VTiGe(001) slab [I4/mmm, #139], 6.9 Å slab; optB88-vdW; near-Fermi-level density of states (DOS, window half-width ≈ 0.2 eV) 0.850 states/eV per atom
ZnRhRuTi(110) slab [F-43m, #216], 10.6 Å slab; mTASK; near-Fermi-level density of states (DOS, window half-width ≈ 0.2 eV) 0.434 states/eV per atom